Ag1 Se2 Y1(10-10) (P-3m1), slab thickness = 13.9 Å
functional: HISS
theoretical minimum direct band gap: 2.198 eV

Pb2 S1 Sn1 Te2(11-20) (P-3m1), slab thickness = 8.8 Å
functional: revTPSS
theoretical minimum direct band gap: 0.974 eV

C1 Hf2 Se1(11-20) (R3m), slab thickness = 5.1 Å
functional: HSE03
remark: doubtful: the gap is so narrow that the bands may be crossed or inverted
theoretical minimum direct band gap: 0.122 eV

O3 Sr1 Ti1(10-11) (R-3), slab thickness = 17.8 Å
functional: r2SCAN
theoretical minimum direct band gap: 4.016 eV
measured: bulk O3 Sr1 Ti1 (cubic perovskite): smallest direct gap = 3.75 eV (Γ-Γ)

Ge2PtSe2Te2 (C2/m), sheet, 1 layer
functional: rVV10
theoretical minimum direct band gap: 0.750 eV

Cs2TiF6 (Fm-3m), (110) surface, 6.4 Å film
functional: HISS+SOC
theoretical minimum direct band gap: 8.398 eV

Ba1 K1 Sb1(11-20) (P6_3/mmc), slab thickness = 6.0 Å
functional: r2SCAN
theoretical minimum direct band gap: 0.403 eV

Ga1 In2 P2 Sb1(010) (Cm), slab thickness = 6.3 Å
functional: PBEsol
theoretical minimum direct band gap: 0.742 eV

P2 S3 (Pmn2_1)
functional: HSE06+D3
theoretical minimum direct band gap: 3.475 eV

K2 Nb1 O4 Rb1(100) (I-42m), slab thickness = 5.9 Å
functional: HSE06
theoretical minimum direct band gap: 4.450 eV

N3 Ta1 Zr1 (Pnma)
functional: HISS+SOC
theoretical minimum direct band gap: 0.776 eV

Ba2 F1 N2(010) (C2/c), slab thickness = 8.2 Å
functional: r2SCAN
theoretical minimum direct band gap: 0.326 eV

H6 Pt1 Rb2 (Fm-3m)
functional: sX-LDA
theoretical minimum direct band gap: 4.261 eV

O6 Sn1 Ta2 (C2/m)
functional: HISS
theoretical minimum direct band gap: 4.327 eV

Ba1 La2 O6 Sn1(001) (P2_1/c), slab thickness = 13.1 Å
functional: HSE06
theoretical minimum direct band gap: 3.751 eV

O6 Pt1 Sr2 Ti1(100) (I4/m), slab thickness = 8.2 Å
functional: HISS
theoretical minimum direct band gap: 2.314 eV